Calculated properties

At the HSE06+rVV10 on r²SCAN+rVV10 geometries level, one Bi atom on free-standing monolayer 1H-MoSe2 with one Se vacancy in the upper face (where it lands from above, in a periodic sheet of 80 atoms) shows an E_HOMO vs. vacuum level on the side with the atom of -5.61 eV and an energy of the lowest unoccupied state referenced to the atom-side vacuum level of -4.97 eV.

According to HSE06+rVV10 on r²SCAN+rVV10 geometries, isolated Al atom on substrate-free 1T-PtSe2 single layer with a cross-layer Se vacancy pair on nearest-neighbour top and bottom sites (landing site, 46 atoms in the sheet supercell) has an E_HOMO vs. vacuum level on the side with the atom of -5.57 eV and an energy of the lowest unoccupied state referenced to the atom-side vacuum level of -5.04 eV.

At the HSE06+rVV10 on r²SCAN+rVV10 geometries level, isolated Co atom on substrate-free 1T-HfS2 single layer with a cross-layer S vacancy pair on nearest-neighbour top and bottom sites (landing site, 46 atoms in the sheet supercell) (remark: the spin state depends on the k-mesh) shows an E_HOMO vs. vacuum level on the side with the atom of -5.19 eV and an energy of the lowest unoccupied state referenced to the atom-side vacuum level of -4.82 eV.

At the r²SCAN+rVV10 level, one V atom on free-standing 1L 1H-MoS2 with a 21.8°-misoriented 5-7 tilt boundary with Mo-Mo bonds (landing site, 120 atoms in the sheet supercell) (remark: the cell has a second, opposite boundary) shows an E_HOMO vs. vacuum level on the side with the atom of -5.40 eV and an energy of the lowest unoccupied state referenced to the atom-side vacuum level of -5.14 eV.

According to r²SCAN+rVV10, one Al atom on free-standing single-layer h-BN with one missing B atom, under 2% biaxial tensile strain (landing site, 71 atoms in the sheet supercell) has an E_HOMO vs. vacuum level on the side with the atom of -6.03 eV and an energy of the lowest unoccupied state referenced to the atom-side vacuum level of -0.97 eV.

According to r²SCAN+rVV10, one manganese atom on a suspended hexagonal BN single layer with a four-atom nanopore centred on a missing N site, its three neighbours also missing (landing site, 68 atoms in the sheet supercell) has an E_HOMO vs. vacuum level on the side with the atom of -5.93 eV and an energy of the lowest unoccupied state referenced to the atom-side vacuum level of -5.07 eV.

According to r²SCAN+rVV10, one Re atom on free-standing monolayer 1H-MoS2 with a 21.8° tilt boundary of pentagons and heptagons, with Mo-Mo bonds (where it lands, in a periodic sheet of 120 atoms) (remark: the cell has a second, opposite boundary) has an E_HOMO vs. vacuum level on the side with the atom of -5.41 eV and an energy of the lowest unoccupied state referenced to the atom-side vacuum level of -5.18 eV.

At the r²SCAN+rVV10 level, one Al atom on suspended single-layer 1H-WS2 with a vacancy cluster of one W plus three nearest-neighbour S atoms, cut from the top face (relaxed adsorption geometry, approach from above, periodic sheet of 77 atoms) shows an E_HOMO vs. vacuum level on the side with the atom of -5.60 eV and an energy of the lowest unoccupied state referenced to the atom-side vacuum level of -5.23 eV.